Calculated properties

| Crystal | Case | Method | Remark | Result |
|---|---|---|---|---|
| amorphous HfO2 with 6.7 OH per nm² | reaction O-H* + HfCp(NMe2)3 → O-Hf(C5H5)(NMe2)2* + HNMe2 (HfCp(NMe2)3 = (cyclopentadienyl)tris(dimethylamido)hafnium) at a full inhibitor layer of trimethoxy(phenyl)silane (bound by SiPh(OMe)3 + H* → SiC8H11O2* + CH4O; 2.5 per nm²), less one molecule per cell,, 1.19 nm² cell, gas at 10 Pa | transition-state theory on ωB97M-V//r2SCAN+rVV10 | not checked against measurements; a surface atom is drawn up, over an unknown barrier; an unconfirmed saddle; one patch of a glass that a learned potential made; the reference layer relaxed to a lower form; the top may be a constrained point on the way into the layer; with estimated vibrations | log10(r_net / s⁻¹) per site at 150 °C, competing reactions neglected -6.7; log10(r_net / s⁻¹) per site at 250 °C, competing reactions neglected -6.3; log10(r_net / s⁻¹) per site at 350 °C, competing reactions neglected -6.0 |
| methylated amorphous SiO2 (a model of SiOCH), with 2.8 Si-CH3 and 1.4 OH per nm², carrying the product of O-H* + Ru(dmpd)2 → O-Ru(dmpd)* + Hdmpd | reaction Ru(dmpd)* + H2 → RuH(dmpd)* + H* (with that H on an atom that held the fragment), 1.45 nm² cell, gas at 10 Pa | transition-state theory on r2SCAN+rVV10 | not checked against measurements; one patch of a glass that a learned potential made; the precursor's own reaction is doubtful; the product can fall back, so it assumes a further step that takes 1 s; the slab may have a lower form | log10(r_net / s⁻¹) per site at 150 °C, competing reactions neglected -16.4; log10(r_net / s⁻¹) per site at 250 °C, competing reactions neglected -15.2; log10(r_net / s⁻¹) per site at 350 °C, competing reactions neglected -14.5; log10(r_net / s⁻¹) per site at 450 °C, competing reactions neglected -13.9 |